First-principles data

Calculations on B on Zr's site in amorphous Ru50Zr50 (mean over sites) with DFT-r2SCAN (remark: this method missed its lab check; a learned potential made the glass; some hops differ from the host atom's; only 1 site gave a value; sites were chosen for an easy hop of the host's atom) yield a vacancy-assisted diffusion activation energy measured from the Zr self-diffusion value (difference of migration barriers, less the binding to the vacancy) of 0.52 eV.